Calculated properties

crystal	space group	system	functional	result	observed
SrMgSeTe	No. 160	-	GGA-PBE	lattice parameter along the a axis 4.333 angstrom; c-axis length 21.28 angstrom; crystallographic density D_x 4.585 g/cm³; ⟨d_NN⟩ 2.975 angstrom; shortest interatomic distance 2.915 angstrom	-
Ta₂WSi₆	No. 21	Sn substitutional on Si (next to 9 Si, 2 Ta and 3 W), 4.17% Sn	r²SCAN	D(E) averaged from about 0.4 eV below to about 0.4 eV above E_F 0.255 states/eV per atom	-
GaSn	I-4m2	-	GGA-PBE	D(E) averaged from about 0.4 eV below to about 0.4 eV above E_F 0.552 states/eV per atom	-
PdNiSi₄ (112̄0)	No. 166	3.9 Å film	GGA-PBEsol	electron work function 4.48 eV	-
alpha-cristobalite silica (001)	-	21.1 Å film	HSE06@PBE	ionization potential (IP) 9.47 eV	SiO2 (amorphous): ionisation energy 9.4 eV
beta-zirconium monosilicide (010)	-	9.9 Å film	DFT-LDA	D(E) averaged from about 0.2 eV below to about 0.2 eV above E_F 0.938 states/eV per atom	-
Zn2Sn3O8	P63mc	Ga substituting for Zn (4-fold site), 1 in 4	r²SCAN	lattice parameter along the a axis 6.294 angstrom; c-axis length 9.355 angstrom; average nearest-neighbor distance at the 4-coordinate dopant site 1.947 angstrom; change in average atomic volume 1.457 %	-
monoclinic HfO2	P21/c	-	r²SCAN	calculated band gap 4.59 eV	band gap 5.8 eV (monoclinic)
boron nitride	-	slab model of the (101̄0) surface, about 9 Å thick, with In for the outermost B	WC	electron work function 4.22 eV	-
baddeleyite-type TaNO (001)	-	7.7 Å film	GGA-PBE	⟨d_NN⟩ 1.944 angstrom; distance between the top and bottom atomic planes of the slab 7.326 angstrom; shortest interatomic distance 1.905 angstrom	-
MgCdZn₂O₄	No. 8	-	PBE+D3(BJ)	calculated smallest valence-to-conduction band gap at the same k-point 0.879 eV	-
CsKGeF6	P3m1	-	PET-MAD-S 1.6+D3(BJ) (machine-learned potential)	compression modulus 18 GPa	-